Relaxed structures from a DFT study of Ta on Hf's site next to Y on Zr's site in HfZrO4 (Pc)

They can include metastable forms and reference structures, such as a clean host or a free molecule. Learned potentials proposed many of the starting structures, and made any amorphous part.

A periodic cell (Hf23O96TaYZr23, charge -1, net moment 1 μB), relaxed in r2SCAN:
144
Lattice="-5.2808 -10.1022 5.078 -5.2348 5.0511 -10.1561 5.2962 -5.0511 -10.1561" pbc="T T T"
Zr -0.091 -1.202 -17.762
O -1.341 -4.857 -16.491
O -1.348 0.155 -16.507
O -0.654 -2.233 -15.95
Hf -2.402 -6.213 -15.239
Ta 0.27 -3.887 -15.212
Hf -2.403 -1.188 -15.224
O -3.806 -5.249 -13.974
O -1.171 -4.856 -13.977
O -3.823 -0.214 -13.969
O -1.23 0.256 -14.008
O 0.748 -3.04 -13.521
O -4.544 -7.934 -13.419
O -1.906 -7.215 -13.421
O -4.574 -2.907 -13.407
O -1.968 -2.2 -13.449
Zr -2.757 -8.913 -12.694
Zr -5.39 -6.235 -12.693
Zr -0.12 -6.228 -12.705
Zr -2.76 -3.868 -12.7
Zr 2.514 -3.908 -12.72
Y -0.081 -1.206 -12.663
Zr -2.735 1.162 -12.702
O -4.006 -10.276 -11.424
O -1.373 -9.905 -11.414
O -4.018 -5.243 -11.412
O 1.271 -5.246 -11.412
O -1.371 -4.861 -11.419
O 3.896 -4.866 -11.413
O -4.007 -0.191 -11.415
O -1.392 0.225 -11.368
O -3.324 -7.893 -10.877
O -5.961 -7.248 -10.867
O -0.684 -7.237 -10.855
O -3.334 -2.858 -10.859
O 1.906 -2.824 -10.929
O -5.96 -2.193 -10.859
O -3.325 2.2 -10.866
O -0.726 -2.215 -10.718
Hf -2.427 -11.264 -10.164
Hf 0.21 -8.923 -10.156
Hf -2.427 -6.22 -10.161
Hf 2.845 -6.227 -10.156
Hf -5.06 -3.876 -10.155
Hf -5.053 1.172 -10.165
Hf -5.065 -8.934 -10.147
Hf 0.212 -3.884 -10.14
Hf -2.424 -1.174 -10.138
O -3.759 -10.231 -8.923
O -1.158 -9.917 -8.889
O -3.814 -5.24 -8.89
O 1.462 -5.245 -8.885
O -6.448 -4.856 -8.888
O -1.183 -4.854 -8.883
O 4.089 -4.867 -8.892
O -3.821 -0.193 -8.879
O -6.441 0.187 -8.893
O -1.176 0.196 -8.869
O -4.546 2.166 -8.365
O -1.94 -12.273 -8.347
O -4.559 -7.927 -8.33
O 0.714 -7.933 -8.337
O -7.196 -7.193 -8.31
O -1.917 -7.206 -8.338
O 3.35 -7.226 -8.345
O -4.561 -2.886 -8.331
O 0.719 -2.9 -8.314
O -7.19 -2.162 -8.329
O -1.949 -2.138 -8.265
Zr -0.134 -11.287 -7.617
Zr -2.757 -8.907 -7.605
Zr 2.508 -8.921 -7.61
Zr -5.4 -6.231 -7.607
Zr -0.13 -6.233 -7.611
Zr -8.034 -3.866 -7.611
Zr -2.774 -3.866 -7.61
Zr 2.513 -3.878 -7.603
Zr -5.401 -1.174 -7.609
Zr -0.132 -1.188 -7.613
Zr -2.763 1.188 -7.621
O 1.254 -10.3 -6.34
O -3.946 -10.219 -6.28
O -1.361 -9.902 -6.339
O -9.291 -5.237 -6.337
O -4.027 -5.22 -6.334
O 1.245 -5.241 -6.335
O -6.661 -4.854 -6.332
O -1.388 -4.854 -6.333
O -4.028 -0.156 -6.325
O -1.388 0.193 -6.328
O -0.714 -12.294 -5.792
O -3.342 -7.864 -5.788
O 1.917 -7.914 -5.799
O -5.96 -7.223 -5.77
O -0.703 -7.237 -5.784
O -8.603 -2.857 -5.785
O -3.341 -2.858 -5.772
O 1.942 -2.871 -5.772
O -5.966 -2.19 -5.785
O -0.686 -2.19 -5.767
O -3.358 2.219 -5.837
Hf 0.187 -13.979 -5.079
Hf -2.448 -11.263 -5.089
Hf -5.074 -8.921 -5.069
Hf 0.192 -8.931 -5.083
Hf -7.712 -6.226 -5.081
Hf -2.442 -6.212 -5.074
Hf -5.084 -3.874 -5.068
Hf 0.196 -3.887 -5.073
Hf -2.43 -1.185 -5.083
O -3.832 -10.3 -3.787
O -1.207 -9.915 -3.814
O -9.093 -5.237 -3.815
O -3.834 -5.248 -3.811
O -6.467 -4.859 -3.811
O -1.199 -4.857 -3.806
O -3.841 -0.31 -3.802
O -1.2 0.182 -3.811
O -1.94 -12.278 -3.268
O -7.198 -7.209 -3.26
O -1.946 -7.213 -3.253
O 0.706 -2.893 -3.258
O -1.926 -2.177 -3.257
O -4.569 -7.938 -3.243
O -4.585 -2.92 -3.231
Zr -2.783 -8.922 -2.53
Zr -5.416 -6.229 -2.539
Zr -0.15 -6.239 -2.537
Zr -2.786 -3.87 -2.535
Zr -0.141 -1.195 -2.536
O -1.41 -9.919 -1.255
O -4.038 -5.247 -1.253
O -1.407 -4.867 -1.257
O -4.039 -10.296 -1.246
O -3.351 -7.917 -0.697
O -5.985 -7.242 -0.712
O -3.344 -2.867 -0.702
O -0.719 -2.196 -0.718
Hf -2.459 -11.281 0.013
Hf -5.094 -8.929 -0.002
Hf -2.458 -6.224 0.003
O -3.849 -10.29 1.27
O -3.836 -5.239 1.268
O -4.591 -7.939 1.819
